Calculated properties

Compound & Space group & Case & Functional & Electron affinity [eV] \\
\hline
orthorhombic YAgSe$_2$(001) surface & P2$_1$2$_1$2$_1$, #19 & 20.4 Å thick & PBEsol & 4.75 \\